Simulation summary

a 2-atom Pd cluster on bare α-Al2O3(0001), lowest form found, unreacted with the surface / HSE06+D3(BJ)//r²SCAN+rVV10 (remark: the same calculation in r2SCAN+rVV10 missed its lab check; the flat form isn't level) / energy gain per atom on clustering of isolated adatoms (positive if clustering is favourable) 0.19 eV / energy to remove one atom from the cluster as an isolated adatom 0.39 eV / cluster binding energy per atom with respect to atoms in vacuum (> 0 if bound) 1.74 eV
fcc Cu(111)/N/fcc Cu(111) junction with 12 N atoms per nm², order bottom → top, close-packed rows parallel, leads in twin relation / RPBE (remark: the same calculation in r2SCAN missed its lab check; an idealized interface; the parted faces rebuild; a lower structure may exist) / W_sep,min 1.11 J/m2
surface step RuCl2(CO)3* + O* → RuCl2(CO)2* + CO2* on the (0001) face of ruthenium / r²SCAN+rVV10//rev-vdW-DF2 (remark: the same calculation in rev-vdW-DF2 missed its lab check; the saddle is only one stage's, and another may be higher; DFT didn't follow the whole path; further bonds break past the saddle) / E_act vs. separately adsorbed reactants 1.70 eV
Si(001)/SiO2/Hf0.5Zr0.5O2 stack, Zr atom (bonded to 6 O at 1.97 to 2.21 Å; 4.9 Å into the amorphous Hf0.5Zr0.5O2 from the SiO2/Hf0.5Zr0.5O2 interface nearest the channel's upper face) in a stack / HSE06 ΔSCF (remark: atoms' shifts narrowly missed their lab check; one small model of the interface; a final state kept from drawing electrons into an empty level) / Zr 3d XPS peak shift towards higher binding energy from the average position inside the amorphous Hf0.5Zr0.5O2 -0.04 eV